{"compound": "substrate-free Hf0.5Zr0.5O2 film 6 cation layers thick, cut parallel to the (101) plane of the tetragonal P42/nmc crystal", "system": "indexed on a 3.6 × 3.6 × 5.2 Å cell, Hf and Zr in alternate planes, bare, 1 Ba for Hf and 1 O vacancy per 45 Å² cell, dopants in the outermost cation layer", "method": "LDA on r2SCAN+rVV10 geometries", "remark": "the same calculation in r2SCAN+rVV10 missed its lab check; the doped film is only metastable; includes the doped film's leaving its phase with the dopants in the middle", "segregation energy from the film's middle (negative if favorable) [eV per Ba]": -2.449}
{"compound": "the aqueous cleavage of the Si-P bond of SiH2(OH)-PH2 (a cluster model of phosphorus-doped silicon) by NH2O⁻", "system": "3 further explicit waters, etchant at 1 mol/L, associative path", "method": "PBE0-D3(BJ)/SMD//B3LYP-D4", "remark": "this method missed its lab check", "Gibbs energy of the product complex relative to the separated reactants (25 °C) [kJ/mol]": -64.0}
{"compound": "substrate-free Hf0.5Zr0.5O2 film 6 cation layers thick, cut parallel to the (110) plane of the tetragonal P42/nmc crystal", "system": "indices on the 3.6×3.6×5.2 Å cell, Hf/Zr in alternate planes, per face and 26 Å² cell 1 × (3 O swapped for 2 N)", "method": "HSE06 on r2SCAN+rVV10 geometries", "remark": "not checked against measurements; it may have no barrier to the lower form; only metastable", "surface energy (mean of both faces, relative to the crystal and free NH3 and H2O at 0 K) [J/m2]": 4.64, "energy relative to the bulk monoclinic (P21/c) phase and free NH3 and H2O at 0 K [meV per cation]": 1391.3, "magnitude of the difference between its faces' vacuum levels [eV]": 1.74}
{"compound": "β-Ga2O3", "system": "Te_O center, charge +1, spin 1/2, on the O site with 3 Ga at a mean 1.91 Å, about Cs symmetry, nucleus: Ga with 3 O at 1.82 to 1.83 Å and 1 Te at 2.51 Å, 2.51 Å from the atom with the most spin", "method": "DD-PBE0 on HSE06 geometries", "remark": "this charge is never the stable one; the isotropic part lacks core polarization", "isotropic ⁶⁹Ga hyperfine coupling a [MHz]": -29.4, "axial ⁶⁹Ga hyperfine coupling b (A∥ = a + 2b) [MHz]": -0.68}
{"compound": "gaseous Zr(NMe2)2(OSiH3)", "system": "name: bis(dimethylamido)(siloxo)zirconium", "method": "ωB97M-V//ωB97X-D3(BJ)", "remark": "not checked against measurements", "adiabatic ionization energy [eV]": 5.58}
{"compound": "diamond (C)", "system": "Al_C–N_C, charge +1, spin 1/2, about Cs symmetry, nucleus: C with 4 C at 1.49 to 1.56 Å, 1.49 Å from the atom with the most spin, mean of 2 alike", "method": "PBEsol on HSE06 geometries", "remark": "probably depends on the cell's size", "isotropic ¹³C hyperfine coupling a [MHz]": -3.48, "axial ¹³C hyperfine coupling b (A∥ = a + 2b) [MHz]": 1.73, "net spin on the atom (in its Voronoi cell) [electrons]": 0.010}
{"compound": "OH-terminated α-quartz SiO2(0001) (geminal silanols, 9.7 OH/nm²)", "system": "etch step (*O)2SiF2 + HCl(g) + NH3(g) → (*O)SiClF2 + *OH + NH3(g) (HCl breaking the Si-O back bond, with NH3 as the proton's relay), cell area 1.44 nm²", "method": "HSE06-D3(BJ)//r2SCAN+rVV10 with a CCSD(T) cluster correction", "remark": "not checked against measurements; a better way to the gas may need less", "desorption energy of the gaseous product [eV]": 0.47}
{"compound": "InGaZnO4", "system": "O knock-on, layered Ga/Zn-ordered phase, axes b < a < c, first shell 2 Ga and 2 Zn, N = 182, 0 K, initial velocity along [0.08 1 0.03], 40° from the nearest neighbour bond, O atom 3.2 Å along the track at 0.6 Å impact parameter", "method": "r2SCAN molecular dynamics", "remark": "this method missed its lab check in oxides; may be off, as a trajectory didn't conserve energy well; may depend on the k-points and the cell's size; from the kinematics of one head-on collision with a free atom", "minimum Xe ion energy to give the threshold recoil (for any lasting damage) [eV]": 42.3, "minimum electron energy to give the threshold recoil (for any lasting damage) [keV]": 108}
{"compound": "amorphous In-Ga oxide (In:Ga = 1:5)", "system": "O atom (bonded to 1 In and 2 Ga; 2.85 Å from the defect) at interstitial H (charge -1; as a hydroxyl; nearest metals Ga at 2.5 Å, Ga at 2.6 Å, Ga at 2.8 Å, Ga at 3.0 Å and Ga at 3.2 Å)", "method": "r2SCAN", "remark": "such values missed their lab check; a learned potential made the glass; metals trap two of the electrons, and in HSE06 such forms are almost never as stable as charge +1; includes a lasting rearrangement of the glass", "quadrupole coupling C_Q of ¹⁷O [MHz]": 5.11, "field-gradient asymmetry η": 0.59}
{"compound": "ZrSiO4", "space_group": "I41/amd", "system": "La on Zr's site next to P on Si's site, charge 0, C2v symmetry, local vibrational mode: the only one", "method": "r2SCAN", "remark": "may lie within the host's longitudinal optical band", "share of the mode's kinetic energy (on the defect's P)": 0.26, "share of the mode's kinetic energy (on an O 1.52 Å from the defect's P, the higher in share of 2 such)": 0.10, "share of the mode's kinetic energy (on an O 1.52 Å from the defect's P, the lower in share of 2 such)": 0.10, "share of the mode's kinetic energy (on an O 1.54 Å from the defect's P, the higher in share of 2 such)": 0.08, "share of the mode's kinetic energy (on an O 1.54 Å from the defect's P, the lower in share of 2 such)": 0.08, "angle of the motion from the c axis (for the defect's P) [degrees]": 0}
{"compound": "5-layer stack of H-MoTe2 in AbA CaC AbA BcB CaC stacking", "system": "site order: bottom to top, uppercase = anion", "method": "rev-vdW-DF2", "remark": "not checked against measurements", "calculated band gap [eV]": 0.77}
{"compound": "thermal atomic layer deposition of ruthenium on Ru(0001) from Ru(Me-amd)2(CO)2, O2 and H2 dosed in that order", "system": "doses: 10 Pa for 2 s then 100 Pa for 10 s then 100 Pa for 10 s, with 5 s purges, Me-amd: N,N'-dimethylacetamidinate", "method": "a mean-field microkinetic model on rev-vdW-DF2 (worse than guessing on published processes)", "remark": "this model missed its lab check; the precursor already loosens a ligand as it lands; the model has no sink for the precursor's carbon, so any that stays limits growth; self-limited growth", "net Ru growth per cycle (200 °C) [atoms/nm²]": 0.59}
{"compound": "reaction AlH2(iPr-amd)* → AlH2* + iPr-amd* on Al/Cu-terminated η2-CuAl(001) (axes b < c < a)", "system": "iPr-amd: N,N'-diisopropylacetamidinate", "method": "harmonic transition-state theory on RPBE//rev-vdW-DF2", "remark": "the barrier may be too low, as DFT didn't follow the whole path", "log10 of the forward rate constant in s⁻¹ (200 °C)": 2.7, "log10 of the forward rate constant in s⁻¹ (300 °C)": 4.5, "log10 of the forward rate constant in s⁻¹ (400 °C)": 5.7, "log10 of the backward rate constant in s⁻¹ (300 °C, per site at unit coverages)": 3.5, "log10 of the reaction probability per collision from the gas (300 °C)": -11.6}
{"compound": "reaction HfH(NH2)CpCl* → HfH(NH2)(Cp)* + Cl* on Hf/N-terminated HfN(100)", "method": "optB88-vdW//rev-vdW-DF2", "remark": "this method puts whole depositions too far uphill", "reaction energy (each species adsorbed separately) [eV]": 0.27}
{"compound": "In-Ga-Zn oxide (amorphous, 1:2:1 metal atomic ratio)", "system": "O atom (bonded to 1 Ga and 3 Zn; to 1 Ga and 2 Zn without the defect; 3.02 Å from the defect) at interstitial H (charge -1; as a hydroxyl; nearest metals Zn at 2.3 Å, Zn at 2.4 Å, Zn at 2.6 Å, Ga at 2.8 Å and Ga at 3.5 Å)", "method": "r2SCAN", "remark": "not checked against measurements; a learned potential made the glass; metals trap two of the electrons, and in HSE06 such forms are almost never as stable as charge +1; includes a lasting rearrangement of the glass; without the cell's charged background, about 0.2 eV higher per unit of positive charge; with the core hole its sign may differ", "initial-state O 1s binding-energy shift (relative to its element's mean in the defect-free film) [eV]": -0.45, "initial-state O 1s binding-energy shift (relative to the same atom without the defect) [eV]": 0.18}
{"compound": "amorphous In-Ga-Zn oxide (In:Ga:Zn = 2:1:1)", "system": "O atom (bonded to 4 In; 2.78 Å from the defect) at an O vacancy (charge +2; the missing O was bonded to 3 In and 1 Zn; nearest metals In at 2.2 Å, In at 2.4 Å, In at 2.4 Å, Zn at 2.9 Å and Ga at 3.5 Å)", "method": "r2SCAN", "remark": "not checked against measurements; a learned potential made the glass; includes a lasting rearrangement of the glass; without the cell's charged background, about 0.2 eV higher per unit of positive charge; with the core hole its sign may differ", "initial-state O 1s binding-energy shift (relative to its element's mean in the defect-free film) [eV]": 0.16, "initial-state O 1s binding-energy shift (relative to the same atom without the defect) [eV]": 0.34}
{"compound": "anatase TiO2", "space_group": "I41/amd", "system": "V_Ti center, total spin moment of 1 μB in the -3 charge state and 0 μB in the -4 charge state", "method": "HISS", "remark": "one charge is never the lowest (negative U); such values missed their lab check", "relaxation energy (charge -3, from the geometry of charge -4) [eV]": 1.66, "Huang Rhys factor (charge -3, from the geometry of charge -4)": 35, "effective phonon energy (charge -3, along the -3/-4 configuration coordinate) [meV]": 44, "relaxation energy (charge -4, from the geometry of charge -3) [eV]": 1.88, "Huang Rhys factor (charge -4, from the geometry of charge -3)": 34, "effective phonon energy (charge -4, along the -3/-4 configuration coordinate) [meV]": 53}
{"compound": "the reaction MoOCl4(g) + 3 SiH4(g) → MoSi2(s) + SiCl4(g) + 5 H2(g) + H2O(g)", "method": "ωB97M(2) with measured sublimation enthalpies and rev-vdW-DF2's formation energy of the solid", "remark": "the same calculation in ωB97M-V missed its lab check", "reaction enthalpy at 298 K [eV]": -5.33}
{"compound": "boundary diffusion of O in hcp Ti along the (10-12)[1-210] symmetric tilt boundary", "method": "r2SCAN", "remark": "this method missed its lab check; the host has moments that may be an artifact; not relaxed in its magnetic state", "segregation energy from its most stable site in bulk Ti (negative if bound) [eV]": -0.10}
{"compound": "zinc-blende InAs", "system": "Al_i center, q = +3, without phonon-carrier scattering", "method": "r2SCAN + T-matrix and Boltzmann transport", "remark": "this method missed its lab check on dopants that give free carriers; the defect's scattering is probably a little low; the host's gap nearly or wholly closes in this functional", "lattice thermal conductivity at 300 K (1e17 defects/cm³) [W/(m K)]": 24.1, "lattice thermal conductivity at 300 K (1e18 defects/cm³) [W/(m K)]": 23.8, "lattice thermal conductivity at 300 K (1e19 defects/cm³) [W/(m K)]": 21.1, "lattice thermal conductivity at 300 K (1e20 defects/cm³) [W/(m K)]": 13.5, "lattice thermal conductivity at 300 K (1e21 defects/cm³) [W/(m K)]": 6.77}
{"compound": "monoclinic ZrO2", "space_group": "P21/c", "system": "Mg_Zr center, total spin moment of 1 μB in the +1 charge state and 0 μB in the 0 charge state", "method": "HISS", "remark": "the same atoms are lower as another defect; such values missed their lab check", "emission width at 0 K (electron capture at charge +1) [eV]": 0.67}
{"compound": "Ge•(Si₂Ge) dangling bond near the relaxed Si0.5Ge0.5(001)/SiO2 boundary", "system": "0.9 Å into the Si0.5Ge0.5 from interface 1, total charge 0, reaction: Ge• + NH3 → Ge-NH2 + H", "method": "HISS", "remark": "one path at one site in one model; the bonds that change differ from those named; the released atom ends up bonded, not free; not checked against measurements", "reverse barrier [eV]": 0.18}
{"compound": "bare amorphous Al2O3", "system": "recoil ejection of O from the surface, PKA: outermost O with 2 O–Al bonds to the surface, E_PKA = 11.21 eV, direction: outward normal, cell: 1.11 nm², temperature: 0 K, one trajectory", "method": "r2SCAN molecular dynamics", "remark": "a learned potential made the glass", "rise of the O (at 4.73 fs) [Å]": 0.54, "rise of the O (at 10.04 fs) [Å]": 1.07, "rise of the O (at 15.4 fs) [Å]": 1.50, "rise of the O (at 23.35 fs) [Å]": 2.02, "rise of the O (at 32.5 fs) [Å]": 2.52, "rise of the O (at 44.69 fs) [Å]": 3.07}
{"compound": "WC", "space_group": "P-6m2", "system": "vacancy-mediated chromium diffusion, W sublattice, paired with V_W, rich limits at the elemental references or the onset of spontaneous vacancy formation, other compounds not considered", "method": "r2SCAN", "remark": "this method missed its lab check; diffusion in real samples may be far faster", "activation energy of diffusion with equilibrium vacancies (W-rich) [eV]": 10.13, "activation energy of diffusion with equilibrium vacancies (C-rich) [eV]": 9.67}
{"compound": "the reaction HCHO* → HCO* + H* on Mo(110) precovered with 10.7 F per nm²", "system": "1.12 nm² cell", "method": "optB88-vdW//rev-vdW-DF2", "remark": "not checked against measurements; the layer rearranges into a higher form than its reference, and a lower one may exist; the layer has a lower arrangement that the search missed", "reaction energy (each species adsorbed separately) [eV]": -0.46}
{"compound": "α-GaN", "system": "B_Ga–Be_Ga, charge 0, Cs symmetry, atom: the defect's Be, with 3 N as neighbours", "method": "r2SCAN", "on-site force constant (stiffest axis, with all other atoms held) [eV/Å²]": 15.4, "on-site force constant (middle axis, with all other atoms held) [eV/Å²]": 14.5, "on-site force constant (softest axis, with all other atoms held) [eV/Å²]": 7.50}
{"compound": "trigonal YOF", "system": "Au_i center, each chemical potential set to the energy per atom of the pure element", "method": "HSE06", "remark": "a lower state may be missing; not checked against measurements", "formation energy with Fermi level in mid gap [eV]": 5.56, "most stable charge with Fermi level in mid gap [e]": 1, "formation energy with Fermi level at valence band top (charge +4) [eV]": -0.93, "formation energy with Fermi level at valence band top (charge +3) [eV]": -0.65, "formation energy with Fermi level at valence band top (charge +1) [eV]": 2.24}
{"compound": "glassy MgAl2O4", "system": "one He atom, at one cell's bottleneck, in a ring of 4 Al and 4 O atoms, centred 1.67 Å from the nearest atom of the undisturbed glass, closest contact He to Al 2.00 Å, at the transition state", "method": "r2SCAN+rVV10", "remark": "a learned potential made the glass; bonds of the glass change", "harmonic wavenumber of the guest with the glass held still (highest mode) [cm-1]": 830, "harmonic wavenumber of the guest with the glass held still (2nd highest mode) [cm-1]": 690}
{"compound": "HfC", "space_group": "Fm-3m", "system": "stretched along [111], otherwise unconstrained", "method": "r2SCAN", "remark": "past the first instability in r2SCAN", "stiffness of the softest long-wavelength acoustic wave (at 17.5% tensile strain) [GPa]": 36.5, "stiffness of the softest long-wavelength acoustic wave (at 20% tensile strain) [GPa]": 13.5, "stiffness of the softest long-wavelength acoustic wave (at 30% tensile strain) [GPa]": -72.7}
{"compound": "interstitial F in amorphous In-Ga oxide (In:Ga = 1:1)", "system": "mean over sites", "method": "HISS + transition-state theory with r2SCAN prefactors", "remark": "a learned potential made the glass; not checked against measurements; a lower hop is often missed; one hop doesn't show how mobile it is", "log10 of the lowest-barrier hop's rate per second (charge -1, F moves to another place, at 100 °C)": -1.5, "log10 of the lowest-barrier hop's rate per second (charge -1, F moves to another place, at 250 °C)": 2.6, "log10 of the lowest-barrier hop's rate per second (charge -1, F moves to another place, at 400 °C)": 4.9}
{"compound": "an extra V atom in amorphous ZrB2", "system": "relaxed from the largest voids, mean over sites", "method": "r2SCAN", "remark": "a learned potential made the glass", "Bader charge of V (at the easiest hop's saddle) [e]": 0.73, "Bader volume of V (at the easiest hop's saddle) [Å³]": 11.5, "magnetic moment of V (at the easiest hop's saddle) [μB]": 0.6, "distance from V to its nearest atom (at the easiest hop's saddle) [Å]": 2.10}
{"compound": "amorphous In-Zn oxide (In:Zn = 1:5)", "system": "O atom (bonded to 1 In and 3 Zn at 1.96 to 2.24 Å), defect-free, quenched sample 6", "method": "r2SCAN with semicore states", "remark": "such values missed their lab check; a learned potential made the glass", "quadrupole coupling C_Q of ¹⁷O [MHz]": 3.53}